First-principles data

compound & system & theory & remark & free-surface segregation energy from an interstitial site in bulk WSi2 (negative if bound) (solute left where the cleavage finds it) [eV] \\
\hline
interstitial B at the (114)[1-10] symmetric tilt grain boundary in C11b WSi2 & one solute atom per 0.82 nm² & r2SCAN & not checked against measurements & -2.49 \\